Simulation summary

## VZr₂HfN₄ (No. 8), +0.75% uniaxial strain along [100]
PBEsol results
volume per atom: 11.0 Å^3/atom

## C5H5N3S (P-1)
HSE06+D3 results
volume per atom: 10.9 Å^3/atom

## CSe₂ (No. 167)
r2SCAN+rVV10 results
volume per atom: 28.8 Å^3/atom

## D022 Al₃Nb
LDA results
volume per atom: 15.4 Å^3/atom

## μ-Ni₇Ta₆
HSE06 results
volume per atom: 13.6 Å^3/atom

## Al₂TeSe (No. 156)
rev-vdW-DF2 results
volume per atom: 28.1 Å^3/atom

## NbZrI₆ (No. 162)
r2SCAN+D3(BJ) results
remark: doubtful: the cells may be in different spin or electronic states, so their differences needn't come from the stated change
volume per atom: 36.5 Å^3/atom

## Sb₂TeSeS (No. 12)
PET-OMat-S+D3(BJ) (machine-learned potential) results
volume per atom: 27.4 Å^3/atom

## W3MoS8 (Imm2)
rev-vdW-DF2 results
volume per atom: 17.9 Å^3/atom

## YNi3Al2 (Cmmm)
PBEsol results
volume per atom: 14.5 Å^3/atom

## Mg2OsGa3 (R-3m)
r2SCAN results
volume per atom: 16.4 Å^3/atom

## Ag₇Ir (No. 225), at 6 GPa
PBEsol results
volume per atom: 15.6 Å^3/atom